{"compound": "β-Si3N4(0001) with 6.0 NH2 and 6.0 NH per nm² after 6.0 NH2 per nm² were exchanged for Cl", "system": "one impact of a neutral 50 eV Ar atom, θ = 0°, impact point 0.1 Å from the uppermost Si atom, impact parameter 1.00 Å to an Cl at +1.7 Å and 0.10 Å to an Si at −0.1 Å relative to the top, Ts = 0 K, at the instant of maximum projectile force", "method": "RPBE on r2SCAN geometries", "remark": "not checked against measurements; one trajectory, not a mean", "potential energy U, with U = 0 for the slab at rest and the projectile infinitely far away [eV]": 16.24}